First-principles data

Li2Cu4BiAsO8 (P4mm) / SevenNet-0 (machine-learned potential) (remark: without LO-TO splitting) / highest Γ-point phonon frequency: 503 cm⁻¹
Hf6FeTeS (P-6) / PET-OMat-S (machine-learned potential) (remark: without LO-TO splitting) / highest Γ-point phonon frequency: 237 cm⁻¹
HgZnSe2 (P63mc) / DFT (PBE) (remark: without LO-TO splitting) / highest Γ-point phonon frequency: 212 cm⁻¹
strontium calcium zirconium oxide SrCaZr2O6 (P4/mmm) / rigid-ion Morse (force field) (remark: without LO-TO splitting) / highest Γ-point phonon frequency: 920 cm⁻¹